First-principles data

PET-OMAD-S (machine-learned potential) run on Si3C5, free-standing 2D crystal finished: mean in-plane Young's modulus of the sheet = 187.1 N/m
LDA run on carbon (C), free-standing 2D crystal finished: mean in-plane Young's modulus of the sheet = 218.1 N/m